DFT results

GaAl2BN4 (Aem2) was studied in LDA (remark: doubtful: it includes the strain energy of another functional's geometry), where its enthalpy of formation equals -1.2 eV atom⁻¹.
Li substituting for Mg (4-fold site) in Mg2AlN2I (I-4m2) (1 in 10) was studied in PBEsol, where its substitutional energy equals 2.0 eV.
N substituting for O (next to 2 Si) in GeSi3O8 (P-4) (1 in 16) was studied in PBEsol, where its calculated maximum gap around the Fermi energy equals 3.245 eV and its calculated energy gap between occupied and unoccupied states equals 0.796 eV.
A sheet of Bi2Sb2SeTe5 was studied in PW91, where its valence band maximum below the vacuum level equals 5.1 eV.